Computed values

formula  symmetry  case  theory  remark  result
aqueous SiF3-H + F⁻ reaction (Si–H scission)  -  1 M etchant, 3 more waters treated explicitly, associative channel  ωB97M-V/SMD//B3LYP-D4  this method missed its lab check  ΔG of the reactant complex vs. separated reactants (25 °C) 28.8 kJ/mol; G_rel of the 1st intermediate (adduct, T = 25 °C, referenced to separated reactants) -34.6 kJ/mol; Gibbs free energy change ΔG on going from the separated reactants to the second TS (Si–O bond formation) at 25 °C -16.5 kJ/mol; Gibbs free energy change from the separated reactants to the second intermediate, an adduct, at 25 °C -21.4 kJ/mol; Gibbs energy of the third transition state relative to the separated reactants (Si-H breaks and 3 H transfers, 25 °C) 41.6 kJ/mol; free energy of the product complex with respect to the isolated reactants at 25 °C -120.3 kJ/mol
bare Mo(110) surface  -  C atom (in C8H13Pt; bonded to 3 C, and to Mo of the surface) of the adsorbed product of the step Pt(MeCp)Me3 → Pt(MeCp)Me2* + Me*, surface coverage 0.89 nm⁻²  PBEsol ΔSCF on r2SCAN+rVV10 geometries  not checked against measurements; the product may have lower forms  core-level C 1s binding-energy shift (relative to C bonded to 3 C and Pt in gaseous Pt(MeCp)Me3, after adding the adsorbate-free surface's work function) -1.74 eV
α-cristobalite SiO2(101) slab bearing 4.9 single silanols (≡Si-OH) per square nanometer of surface  -  band of the C-C stretch of CH bonded to two C and Hf (mixed with the bend of CH bonded to two C and Hf; the 2nd highest in wavenumber of 3 such; 6 modes per cell) at the reacting site after the step O-H* + Hf(MeCp)2Me(OMe) → O-Hf(MeCp)2(OMe)* + CH4, 1.6 nm² supercell  DFT-PBEsol  the product may have lower forms  mean bond distance of the stretching bonds 1.419 angstrom
Al(CH3)Cl* ⟶ Al(CH3)* + Cl* at the Al-terminated (110) facet of γ-phase TiAl  -  -  optB88-vdW//rev-vdW-DF2  the same calculation in rev-vdW-DF2 missed its lab check  activation barrier relative to the adsorbed reactant 0.15 eV
diamond cubic Si  Fd-3m  Al on Si's site next to In on Si's site, in its lowest form at each charge  DFT-r2SCAN  the pair may not be bound; one charge would lose its carrier to a band  (1-/2-) double acceptor level above the valence band 0.92 eV; pressure dependence of the (-1/-2) level above EV, d(ET − EV)/dP -2 meV/GPa; d[EC − ε(-1/-2)]/dP -16 meV/GPa
AlN(10-10) slab, initially bare, with Cl surface coverage of 13.0 atoms per square nanometre  -  reaction HCl(g) → Cl(surface) + 1/2 H2(g), surface unit cell of 0.93 nm²  RPBE//r2SCAN+rVV10  not checked against measurements; a rebuilt layer, which a real surface needn't reach  mean reaction energy between zero coverage and this coverage 0.01 eV
InGaZnO4 quenched into the amorphous state at 270 K ps⁻¹  -  O atom (bonded to 2 Ga and 1 Zn; 3.72 Å from the defect) at interstitial H (charge -1; as H on metal; nearest metals Zn at 1.6 Å, Zn at 1.8 Å, In at 2.7 Å, Zn at 3.2 Å and Zn at 3.6 Å)  DFT-r2SCAN  such values missed their lab check; a learned potential made the glass; the structure isn't a minimum in HSE06; usually not the lowest form at this charge  nuclear quadrupole coupling constant C_Q of ¹⁷O 5.15 MHz; η (EFG) 0.71
near-interface O dangling bond back-bonded to two Hf for amorphous HfO2 on monolayer WS2  -  1.1 Å into the amorphous HfO2 from interface 2, total charge 0, reaction: O-H + H′2 → O-H′ + HH′  r2SCAN+rVV10  one path at one site in one model; only H's modes are counted; not checked against measurements  ZPE(TS) − ZPE(initial state), H isotope -0.112 eV; zero-point energy of the transition state minus that of the reactant state, with deuterium -0.079 eV; ZPVE correction to the reverse reaction barrier with H -0.111 eV; zero-point correction to the reverse barrier with deuterium -0.079 eV; ZPE correction to ΔE_rxn with ordinary hydrogen (protium) 0.000 eV; ΔE_ZPE (reaction, D) 0.000 eV
cyclo[C(CH3)N(CH3)SiHN(CH3)] adsorbed on Ir(111)  -  -  rev-vdW-DF2  -  d_min(C–Ir), adsorbate C to surface Ir 2.15 angstrom; d_min(N–Ir), adsorbate N to surface Ir 2.12 angstrom; d_min(Si–Ir), adsorbate Si to surface Ir 2.30 angstrom; d_C–C of the adsorbed species 1.51 angstrom; largest C-N bond length inside the adsorbate 1.52 angstrom; d(N–Si) in the adsorbate 1.85 angstrom
Co  P63/mmc  H trapped at a vacancy, ferromagnetic, H next to 5 Co  r2SCAN on rescaled RPBE geometries  this functional tends to overestimate metals' moments  vacancy trapping energy of interstitial hydrogen neglecting zero-point energy (positive when trapping is favorable) 0.20 eV; Eb(H–vacancy) for interstitial H (positive = attractive, incl. RPBE ZPE) 0.22 eV
interstitial O2 molecule in a-InGaO with In:Ga = 1:1  -  relative to O2 gas with EF at the conduction band minimum, for a void-adjacent site whose q = 0 configuration is triplet O2 with neither O metal-bound  HSE06 (relaxed in HSE06)  a learned potential made the glass; not checked against measurements, and a related check on crystals missed; without dispersion; one site in one model  charged-state formation energy (q = 0) 0.80 eV; charged-state formation energy (q = -1) 0.26 eV; charged-state formation energy (q = -2) -0.17 eV
wurtzite Al0.67Sc0.33N with Be on 4.17% of the cation sites and O on 4.17% of the anion sites  -  stress-free, one quasi-random Al30Sc16Be2N46O2 cell  r2SCAN+rVV10  -  mean Born effective charge of N, ⊥ c -2.74 e; mean Born effective charge of nitrogen parallel to the c axis -2.91 e; mean Born effective charge of O, ⊥ c -2.26 e; mean Born effective charge of oxygen parallel to the c axis -2.60 e
amorphous In2O3 with one added water molecule (intact or forming two hydroxyl groups)  -  at a site beside a void where it rests at charge 0 as two hydroxyls, with O bonded to In at 2.14 Å, In at 2.20 Å, and O bonded to In at 2.15 Å, In at 2.22 Å, In at 2.23 Å  DFT-r2SCAN  a learned potential made the glass; not checked against measurements, and a related check on crystals missed; one site in one model  relative energy of the two-OH form (intact molecule taken as zero) -0.57 eV
H loss from adsorbed CH3CH2CH2 to give CH3CHCH2* and H* on β-Mo2N(001) with Mo/N termination  -  -  optB88-vdW//rev-vdW-DF2  the same calculation in rev-vdW-DF2 missed its lab check  activation barrier relative to the adsorbed reactant 0.42 eV
hydroxyl-covered (0001) face of alpha-Al2O3 bearing 15.3 bridged OH groups per square nanometre  -  N atom (in C4H13N2Si; bonded to 2 C and Si; accepting an H bond from O; one of 2 alike) of the adsorbed product of the step O-H* + SiH(NMe2)3 → O-SiH(NMe2)2* + HNMe2, surface coverage 0.73 nm⁻²  r2SCAN on r2SCAN+rVV10 geometries  the product may have lower forms  net Bader charge of the nitrogen atom in the ground state -1.52 e; final-state Bader charge of N, including the core-hole charge -1.33 e; change in adsorbate Bader electron population from the ground state to the core-hole state (overestimates electron transfer) 0.14
nitrogen incorporated in place of oxygen in an amorphous In-Ga-O network (In-to-Ga ratio of 3 to 1)  -  on the site of a host O formerly bound to In (2.15 Å), In (2.16 Å), In (2.17 Å) and In (2.21 Å)  DFT-r2SCAN  a learned potential made the glass; not checked against measurements, and a related check on crystals missed; one site in one model; includes a lasting rearrangement of the glass  (1+/1-) transition level above the valence band 0.35 eV
isolated neutral Y–Rh diatomic system  -  pair energy minus the sum of the isolated-atom energies, lowest state found  scalar-relativistic PBE0  not checked against measurements  interatomic potential at 0.7 Å 860.0 eV; interatomic potential at 0.8 Å 517.6 eV; interatomic potential at 0.9 Å 307.0 eV; interatomic potential at 1 Å 182.5 eV; interatomic potential at 1.1 Å 109.1 eV; interatomic potential at 1.2 Å 64.95 eV
Chevrel-phase SnMo6Se8  -  r2SCAN-relaxed structure  r2SCAN+SOC  -  average Fermi velocity 1.83 ×10⁵ m/s
gas-phase dissociative electron attachment e⁻ + In(OMe) → In + OCH3⁻  -  -  CCSD(T)//ωB97X-D3(BJ)  not checked against measurements  thermodynamic threshold (T = 0 K) 1.93 eV
Se-substitutional As in freestanding ML InSe  -  -  rev-vdW-DF2  such values missed their lab check  (1+/0) donor level above the valence band -0.09 eV; (1+/0) donor level below the conduction band 1.55 eV; vacuum-referenced (+1/0) charge transition level -6.25 eV; (0/1-) acceptor level above the valence band 0.75 eV; (0/1-) acceptor level below the conduction band 0.71 eV; vacuum-referenced (0/-1) charge transition level -5.41 eV
isolated neutral Zn–Ba diatomic system  -  lowest state found, impact parameter b = 0, vs. Ecm  scalar-relativistic LDA  not checked against measurements  r_min(E = 1000 eV) 0.649 angstrom; r_min(E = 3000 eV) 0.4626 angstrom
Ru  Fm-3m  substitutional Si solute on the Ru site at a coherent (111) twin boundary  PBEsol on r2SCAN geometries  not checked against measurements; the reference site may not be converged  ΔE_seg (site adjacent to the fault plane, nearest position, negative = segregation favored) 0.036 eV; E_seg at the most stable site near the fault, negative for binding -0.032 eV
Rh atom inserted into amorphous HfSiO4  -  in charge state +2, EF = (E_VBM + E_CBM)/2, averaged over the most favourable site per cell  DFT-r2SCAN  not checked against measurements; a learned potential made the glass  solution energy referenced to bulk Rh 2.84 eV; solution energy with a gas-phase Rh atom as reference -2.56 eV
gaseous MoO2(NH2)  -  name: amidodioxomolybdenum  PBE0-D3(BJ)//ωB97X-D3(BJ)  not checked against measurements  VIE 8.87 eV; IP_ad 8.53 eV; vertical electron affinity (VEA) 1.32 eV; adiabatic electron affinity EA_ad 1.48 eV; anion VDE 1.55 eV